DFT results

According to MPB, on r2SCAN+rVV10 with the gap of HSE06, Ga3Al6Sb5As4 in Imm2, no. 44 (remark: the shortest wavelength that was tried) has a shortest anomalous-dispersion wavelength λ_min of a waveguide of 1270 nm.

According to MPB, on r2SCAN+rVV10 with the gap of HSE06, CdBeTe2 in I-42d, no. 122 has a shortest anomalous-dispersion wavelength λ_min of a waveguide of 718 nm.